Simulation summary

## orthorhombic K4BN2Cl [Cmmm, No. 65], spin-unpolarized
DFT-r2SCAN results
calculated density: 2.12 g/cc
E_coh per atom: 3.47 eV/atom

## trigonal K3Ti4(CN2)8 [P-3m1, No. 164]
DFT-r2SCAN results
calculated density: 2.60 g/cc
decomposition energy ΔEd (compound minus competing phases): 191 meV atom⁻¹
E_coh per atom: 5.60 eV/atom
DOS at EF: 0.16 per eV per atom

## hexagonal Nb2InSn [P-6m2, No. 187]
DFT-r2SCAN results
calculated density: 7.37 g/cc
decomposition energy ΔEd (compound minus competing phases): 193 meV atom⁻¹
E_coh per atom: 4.61 eV/atom
DOS at EF: 0.67 per eV per atom

## orthorhombic Sn3N4 [Cmmm, No. 65]
r2SCAN+rVV10 results
calculated density: 7.40 g/cc
E_coh per atom: 3.86 eV/atom
DOS at EF: 0.066 per eV per atom
observed: Sn3N4 (γ, spinel, Fd-3m): density 7.42 g/cm³

## monoclinic Al2RhSe4Br [P21/c, No. 14], spin-unpolarized
r2SCAN+rVV10 results
calculated density: 5.12 g/cc
E_coh per atom: 3.99 eV/atom

## Fe3Sc5O12 [P-6m2]
DFT-r2SCAN results
calculated density: 4.23 g/cc
decomposition energy ΔEd (compound minus competing phases): 61 meV atom⁻¹
E_coh per atom: 6.39 eV/atom

## rhombohedral B2Te3S6 [R-3c, No. 167]
DFT-r2SCAN results
calculated density: 2.96 g/cc
decomposition energy ΔEd (compound minus competing phases): 135 meV atom⁻¹
E_coh per atom: 3.47 eV/atom

## BaAg2MnO6 [P21/m]
DFT-r2SCAN results
calculated density: 5.00 g/cc
decomposition energy ΔEd (compound minus competing phases): 114 meV atom⁻¹
E_coh per atom: 4.08 eV/atom

## AgInZrTe4 [P1]
r2SCAN+rVV10 results
calculated density: 6.06 g/cc
decomposition energy ΔEd (compound minus competing phases): 51 meV atom⁻¹
E_coh per atom: 3.70 eV/atom
DOS at EF: 0.06 per eV per atom

## triclinic In4C10F7 [P1, No. 1], spin-unpolarized
r2SCAN+rVV10 results
calculated density: 4.22 g/cc
E_coh per atom: 5.70 eV/atom

## orthorhombic Co3ZrO5 [Pca21, No. 29]
r2SCAN+U results
calculated density: 5.53 g/cc
decomposition energy ΔEd (compound minus competing phases): 26 meV atom⁻¹

## tetragonal ordered P2SeS4 [I41/amd, No. 141]
DFT-r2SCAN results
calculated density: 2.13 g/cc
decomposition energy ΔEd (compound minus competing phases): 10 meV atom⁻¹
E_coh per atom: 3.20 eV/atom

## tetragonal Ti3V2Fe10Sn2Ge2Sb [I4/mmm, No. 139]
DFT-r2SCAN results
calculated density: 8.18 g/cc
decomposition energy ΔEd (compound minus competing phases): 146 meV atom⁻¹
E_coh per atom: 4.46 eV/atom
DOS at EF: 0.46 per eV per atom

## triclinic Zr(HPO4)F2 [P-1, No. 2]
r2SCAN+rVV10 results
calculated density: 3.21 g/cc
decomposition energy ΔEd (compound minus competing phases): 35 meV atom⁻¹
E_coh per atom: 5.67 eV/atom

## Ba2WS5 [Pnma]
r2SCAN+rVV10 results
calculated density: 4.94 g/cc
decomposition energy ΔEd (compound minus competing phases): 35 meV atom⁻¹
E_coh per atom: 5.09 eV/atom

## monoclinic Fe3Sn6Sb [C2/m, No. 12]
DFT-r2SCAN results
calculated density: 7.91 g/cc
decomposition energy ΔEd (compound minus competing phases): 234 meV atom⁻¹
E_coh per atom: 3.38 eV/atom
DOS at EF: 0.47 per eV per atom

## FeRhAl2 [P4/mmm]
DFT-r2SCAN results
calculated density: 6.83 g/cc
decomposition energy ΔEd (compound minus competing phases): 39 meV atom⁻¹
E_coh per atom: 4.99 eV/atom
DOS at EF: 0.17 per eV per atom

## Ir4CuIn4 [Imm2]
DFT-r2SCAN results
calculated density: 12.91 g/cc
decomposition energy ΔEd (compound minus competing phases): 142 meV atom⁻¹
E_coh per atom: 4.71 eV/atom
DOS at EF: 0.50 per eV per atom

## TmTe [P63/mmc]
DFT-r2SCAN results
calculated density: 8.77 g/cc
decomposition energy ΔEd (compound minus competing phases): 10 meV atom⁻¹
DOS at EF: 0.49 per eV per atom

## MgZr2CN2 [P-3m1]
DFT-r2SCAN results
calculated density: 5.67 g/cc
decomposition energy ΔEd (compound minus competing phases): 51 meV atom⁻¹
E_coh per atom: 6.41 eV/atom
DOS at EF: 0.05 per eV per atom

## trigonal Bi2Cu2Se5 [P-3m1, No. 164]
r2SCAN+rVV10 results
calculated density: 7.00 g/cc
decomposition energy ΔEd (compound minus competing phases): 24 meV atom⁻¹
E_coh per atom: 3.29 eV/atom
DOS at EF: 0.15 per eV per atom

## orthorhombic MgVSiO4 [Imma, No. 74]
r2SCAN+U results
calculated density: 4.10 g/cc
decomposition energy ΔEd (compound minus competing phases): 32 meV atom⁻¹

## rhombohedral SrFe4V2O12 [R-3, No. 148]
r2SCAN+U results
calculated density: 4.58 g/cc
decomposition energy ΔEd (compound minus competing phases): 10 meV atom⁻¹

## 1T-PdTe2
DFT-PBEsol results
calculated density: 8.38 g/cc
decomposition energy ΔEd (compound minus competing phases): -49 meV atom⁻¹
DOS at EF: 0.48 per eV per atom
observed: density 8.29 g/cm³ (CdI2 type, polycrystal)